Calculated properties

HSE06 predicts that tetragonal Cs2UO4 (cesium uranate) (I4/mmm, tetragonal) has a theoretical least direct gap of 3.80 eV. HSE06 predicts that kesterite silver zinc tin sulfide has a theoretical least direct gap of 1.64 eV. r2SCAN gives Mg4ZnS5 (I-4) a theoretical least direct gap of 3.82 eV. HSE06 gives PbTiO4 (I41/a) a theoretical least direct gap of 2.94 eV. HSE06 predicts that rhombohedral S2TlTm (R-3m, rhombohedral) (remark: 4f levels left out) has a theoretical least direct gap of 3.28 eV and a theoretical band gap with spin-orbit coupling of 1.73 eV. HSE06 predicts that monoclinic Ag(NO3)2 (silver(II) nitrate) (C2/c, monoclinic) has a theoretical least direct gap of 1.54 eV. HSE06 gives orthorhombic Mg3Se4Zn (Pmn2_1, orthorhombic) a theoretical least direct gap of 3.39 eV. HSE06 predicts that rhombohedral O6Ta3Ti (R-3, rhombohedral) has a theoretical least direct gap of 1.37 eV and a theoretical band gap with spin-orbit coupling of 1.26 eV. HSE06+D3 predicts that monoclinic GeN3NaSi (Cm, monoclinic) has a theoretical least direct gap of 5.05 eV, a theoretical band gap with spin-orbit coupling of 4.84 eV, a density of 4.16 g/cm³ and an energy above competing phases of 6 meV/atom. HSE06 predicts that monoclinic Bi3S6Tb (P2_1/m, monoclinic) (remark: 4f levels left out) has a theoretical least direct gap of 1.99 eV. HSE06 predicts that tetragonal Pt2SSe (P-4m2, tetragonal) has a theoretical least direct gap of 1.47 eV. HSE06 gives tetragonal HgO2Rb2 (I4/mmm, tetragonal) a theoretical least direct gap of 3.65 eV and a theoretical band gap with spin-orbit coupling of 3.45 eV. HSE06 predicts that NdVO4 (I41/amd) (remark: 4f levels left out) has a theoretical least direct gap of 4.53 eV and a theoretical band gap with spin-orbit coupling of 4.52 eV. Experimentally, it has an optical gap of 3.72 eV (zircon, single crystal, 298 K, direct, from Urbach-edge fit, optical absorption) and an optical gap of 3.72 eV (zircon, single crystal, 298 K, direct, optical absorption). HSE06 gives orthorhombic InS3Sc (Cmc2_1, orthorhombic) a theoretical least direct gap of 2.74 eV and a theoretical band gap with spin-orbit coupling of 2.64 eV. HSE06 gives alpha-manganese sulfide (Fm-3m, cubic) a theoretical least direct gap of 3.42 eV. HSE06 gives rhombohedral F6MgPd (R-3, rhombohedral) a theoretical least direct gap of 4.27 eV. HSE06 predicts that orthorhombic O4PbZr (Cmmm, orthorhombic) has a theoretical least direct gap of 2.49 eV and a theoretical band gap with spin-orbit coupling of 2.53 eV. HSE06 gives Cs2LiSbCl6 (Fm-3m) a theoretical least direct gap of 4.16 eV and a theoretical band gap with spin-orbit coupling of 3.53 eV. HSE06 predicts that tetragonal Be4CdTe5 (I-4, tetragonal) has a theoretical least direct gap of 3.30 eV and a theoretical band gap with spin-orbit coupling of 2.54 eV. HSE06 gives cubic Gd2Ti2O7 (gadolinium titanate) (Fd-3m, cubic) a theoretical least direct gap of 4.49 eV and a theoretical band gap with spin-orbit coupling of 4.42 eV. When Gd2Ti2O7 (Fd-3m) is measured, the band gap is 3.5 eV (cubic pyrochlore). HSE06 predicts that monoclinic BeFO4PRa (Cc, monoclinic) has a theoretical least direct gap of 7.98 eV. HSE06 gives tetragonal BiOS (I4/mmm, tetragonal) a theoretical least direct gap of 1.77 eV and a theoretical band gap with spin-orbit coupling of 0.95 eV. r2SCAN predicts that tetragonal NiO4Ta (I4_1md, tetragonal) has a theoretical least direct gap of 0.87 eV. HSE06+D3 gives monoclinic BSe (boron monoselenide) (C2/m, monoclinic) a theoretical least direct gap of 2.98 eV, a theoretical band gap with spin-orbit coupling of 2.87 eV, a density of 4.73 g/cm³ and an energy above competing phases of -85 meV/atom. HSE06 gives GaAlN2 (P3m1) a theoretical least direct gap of 4.20 eV and a theoretical band gap with spin-orbit coupling of 4.19 eV. HSE06 gives Cd3ZnTe4 (P-43m) a theoretical least direct gap of 1.71 eV and a theoretical band gap with spin-orbit coupling of 1.41 eV. HSE06 gives HgCd2O3 (R-3m) a theoretical least direct gap of 1.48 eV. HSE06 gives V2SiO5 (P-1) a theoretical least direct gap of 3.01 eV. HSE06 gives cubic AsBa2HoO6 (Fm-3m, cubic) (remark: 4f levels left out) a theoretical least direct gap of 5.30 eV. HSE06 predicts that TlSbCl4 (P21/c) has a theoretical least direct gap of 4.19 eV. HSE06 predicts that monoclinic FeSbSe (P2_1/c, monoclinic) has a theoretical least direct gap of 1.43 eV. HSE06 predicts that TlCl (Cmcm) has a theoretical least direct gap of 3.06 eV and a theoretical band gap with spin-orbit coupling of 2.81 eV. Experiment gives TlCl (CsCl structure, Pm-3m) a smallest direct gap of 3.41 eV (4.2 K, X6+ to X6-). Experiment gives TlCl (cubic, Pm-3m) a band gap of 3.2 eV.